First-principles data

vdW-DF3-opt2 predicts that SrAuCuSi2 [F222] has a density of states within about 0.4 eV of the Fermi level of 0.326 states/eV per atom.